Simulation summary

With revTPSS, we obtain for molybdenum phosphide (MoP) (space group P6$_3$/mmc) (P63/mmc starting geometry) (remark: doubtful: it includes the strain energy of another functional's geometry) a formation energy per atom of -0.67 eV per atom.